| formula | symmetry | case | method | remark | result |
|---|---|---|---|---|---|
| cobalt metal | P63/mmc | migration of the helium interstitial, FM order, highest TS for 3D diffusion, CN(He–Co) = 3 | RPBE | - | Bader charge on He -0.14 e; helium atomic volume V from Bader partitioning 3.5 Å3; magnetic moment on the He atom 0.02 Bohr magnetons; defect-induced change in the total magnetic moment -0.3 Bohr magnetons |
| amorphous WO3 | - | one He atom, at one cell's bottleneck, centred 3.44 Å from the nearest atom of the undisturbed glass, closest contact He to O 3.43 Å, at the transition state | r2SCAN+rVV10 | a learned potential made the glass; its cells are open ones, with large voids; the top is approximate, as no saddle converged | Bader charge on He 0.00 e; largest atomic displacement u_max (glass atoms only) 0.02 Å; host strain energy 0.00 eV |
| tantalum(IV) carbide | Fm-3m | V_C–He complex, He with 3 Ta and 3 C neighbors | r2SCAN | - | Bader charge on He -0.14 e; helium atomic volume V from Bader partitioning 4.3 Å3 |